Computed values

[r2SCAN+rVV10] TiPb15O17 (space group Pmm2): theoretical density = 9.25 g/cm^3, ΔE vs. competing phases = 5 meV/atom, crystal binding energy relative to isolated atoms = 4.49 eV atom⁻¹
[r²SCAN] PaLaS4 (space group R-3m): theoretical density = 5.68 g/cm^3, ΔE vs. competing phases = -50 meV/atom, crystal binding energy relative to isolated atoms = 5.83 eV atom⁻¹
[r²SCAN] NiNb2Si2 (space group C2/m): theoretical density = 7.04 g/cm^3, ΔE vs. competing phases = 25 meV/atom, crystal binding energy relative to isolated atoms = 6.11 eV atom⁻¹, density of states at the Fermi energy = 0.17 per eV per atom
[r²SCAN] Y6WO12 (space group R-3): theoretical density = 5.88 g/cm^3, ΔE vs. competing phases = -9 meV/atom, crystal binding energy relative to isolated atoms = 7.13 eV atom⁻¹ [measured: Y6WO12 (Fm-3m): density = 6000 kg/m³, or 6 g/cm³]
[r2SCAN+rVV10] CdCuAgSiTe4 (space group I-4): theoretical density = 5.85 g/cm^3, ΔE vs. competing phases = 12 meV/atom, crystal binding energy relative to isolated atoms = 3.13 eV atom⁻¹
[r2SCAN+U] nickel orthotitanate (space group Fd-3m): theoretical density = 5.23 g/cm^3, ΔE vs. competing phases = 3 meV/atom
[r2SCAN+rVV10] rhombohedral Sn2K2O3 (space group R-3m): theoretical density = 4.16 g/cm^3, ΔE vs. competing phases = 8 meV/atom, crystal binding energy relative to isolated atoms = 4.10 eV atom⁻¹ [measured: density = 3.98 g/cm³ (rhombohedral)]
[r²SCAN] Ir7Mo (space group Fm-3m): theoretical density = 20.85 g/cm^3, ΔE vs. competing phases = 38 meV/atom, density of states at the Fermi energy = 0.72 per eV per atom
[r²SCAN] Y6P5 (space group C2/m): theoretical density = 4.24 g/cm^3, ΔE vs. competing phases = -7 meV/atom, crystal binding energy relative to isolated atoms = 5.50 eV atom⁻¹, density of states at the Fermi energy = 0.24 per eV per atom
[r²SCAN] ZrCa4O6 (space group R-3c): theoretical density = 3.82 g/cm^3, ΔE vs. competing phases = 139 meV/atom, crystal binding energy relative to isolated atoms = 6.08 eV atom⁻¹
[r2SCAN+rVV10] Al2Si4O12 (space group P-1): theoretical density = 2.77 g/cm^3, ΔE vs. competing phases = 82 meV/atom, crystal binding energy relative to isolated atoms = 6.29 eV atom⁻¹
[r2SCAN+rVV10] Ho2SnI2 (space group R-3m): theoretical density = 6.77 g/cm^3, ΔE vs. competing phases = -12 meV/atom
[r²SCAN] β-calcium chromite: theoretical density = 4.84 g/cm^3, ΔE vs. competing phases = -68 meV/atom, crystal binding energy relative to isolated atoms = 5.64 eV atom⁻¹ [measured: density = 4.87 g/cm³ (β)]
[r²SCAN] Y4BTe3 (space group Cmmm): theoretical density = 5.71 g/cm^3, ΔE vs. competing phases = 42 meV/atom, crystal binding energy relative to isolated atoms = 4.98 eV atom⁻¹, density of states at the Fermi energy = 0.30 per eV per atom
[r²SCAN] chalcopyrite SnBeAs2 (space group I-42d): theoretical density = 5.18 g/cm^3, ΔE vs. competing phases = -72 meV/atom
[r²SCAN] τ-manganese aluminum: theoretical density = 4.90 g/cm^3, ΔE vs. competing phases = -66 meV/atom, crystal binding energy relative to isolated atoms = 3.73 eV atom⁻¹, density of states at the Fermi energy = 0.36 per eV per atom [measured: MnAl (τ (L1_0), P4/mmm): density = 5.2 g/cm³]
[r²SCAN] Nb2CaO4 (space group Pbcm): theoretical density = 5.47 g/cm^3, ΔE vs. competing phases = -80 meV/atom, crystal binding energy relative to isolated atoms = 6.69 eV atom⁻¹
[r2SCAN+rVV10] In3Cd2Li3 (space group R3m): theoretical density = 6.07 g/cm^3, ΔE vs. competing phases = 60 meV/atom, crystal binding energy relative to isolated atoms = 2.16 eV atom⁻¹, density of states at the Fermi energy = 0.24 per eV per atom
[r²SCAN] cesium tellurite (space group P321): theoretical density = 4.59 g/cm^3, ΔE vs. competing phases = -121 meV/atom, crystal binding energy relative to isolated atoms = 3.64 eV atom⁻¹
[r2SCAN+U] melilite-type ZnBa2Ge2O7: theoretical density = 5.09 g/cm^3, ΔE vs. competing phases = -22 meV/atom
[r2SCAN+U] In2MnF6 (space group Pnma): theoretical density = 4.43 g/cm^3, ΔE vs. competing phases = 28 meV/atom
[r²SCAN] In9Ni2K (space group P6/mmm): theoretical density = 6.88 g/cm^3, ΔE vs. competing phases = 11 meV/atom, crystal binding energy relative to isolated atoms = 2.84 eV atom⁻¹, density of states at the Fermi energy = 0.30 per eV per atom
[r²SCAN] CaGe (space group Cmcm): theoretical density = 3.81 g/cm^3, ΔE vs. competing phases = -49 meV/atom, crystal binding energy relative to isolated atoms = 3.74 eV atom⁻¹, density of states at the Fermi energy = 0.35 per eV per atom
[r²SCAN] BeZn3Te4 (space group P-43m): theoretical density = 5.49 g/cm^3, ΔE vs. competing phases = 12 meV/atom, crystal binding energy relative to isolated atoms = 2.69 eV atom⁻¹
[r²SCAN] Ba2GaGeN (space group P21/m): theoretical density = 5.07 g/cm^3, ΔE vs. competing phases = 101 meV/atom, crystal binding energy relative to isolated atoms = 3.77 eV atom⁻¹, density of states at the Fermi energy = 0.28 per eV per atom
[r²SCAN] InSc2S (space group R-3m): theoretical density = 4.70 g/cm^3, ΔE vs. competing phases = 22 meV/atom, density of states at the Fermi energy = 0.50 per eV per atom
[r²SCAN] La2IrO6 (space group P21/c): theoretical density = 7.13 g/cm^3, ΔE vs. competing phases = -38 meV/atom, crystal binding energy relative to isolated atoms = 6.02 eV atom⁻¹
[r²SCAN] Nb3InN4 (space group Pm-3m): theoretical density = 8.24 g/cm^3, ΔE vs. competing phases = 485 meV/atom, crystal binding energy relative to isolated atoms = 5.69 eV atom⁻¹, density of states at the Fermi energy = 0.52 per eV per atom
[r²SCAN] Nb3Sr4O10 (space group Pbca): theoretical density = 5.62 g/cm^3, ΔE vs. competing phases = 10 meV/atom, crystal binding energy relative to isolated atoms = 6.31 eV atom⁻¹, density of states at the Fermi energy = 0.28 per eV per atom
[optB86b-vdW] SbTe (space group P-3m1): theoretical density = 6.42 g/cm^3, ΔE vs. competing phases = 1 meV/atom, density of states at the Fermi energy = 0.02 per eV per atom
[r²SCAN] Hf6ON2 (space group P-31m): theoretical density = 13.39 g/cm^3, ΔE vs. competing phases = 23 meV/atom, crystal binding energy relative to isolated atoms = 7.22 eV atom⁻¹, density of states at the Fermi energy = 0.46 per eV per atom
[r2SCAN+rVV10] Ca4S3 (space group I-43d): theoretical density = 2.80 g/cm^3, ΔE vs. competing phases = 353 meV/atom, crystal binding energy relative to isolated atoms = 4.36 eV atom⁻¹, density of states at the Fermi energy = 0.44 per eV per atom